DFT results

According to PBE, HfZr2GeSi2N8 (space group Pm) (remark: doubtful: the cell and its end members may not have kept one structure) has an enthalpy of mixing ΔH_mix from the Pm end members HfGe3Si2N8 and HfZr3Si2N8 of 6.656 meV per atom.